DFT (PBEsol) gives a single Co adatom on Zr(0001) (remark: the adatom is metastable, as it's lower once it enters or rearranges the surface; functionals disagree on its spin) a shortest distance to an Zr atom at the most stable adsorption site of 2.41 Å, an elevation above the unadsorbed surface's outermost atom at the energetically lowest site of 1.58 Å and an abs(μ_spin) on the adatom (Hirshfeld, lowest site) of 0.00 μ_B.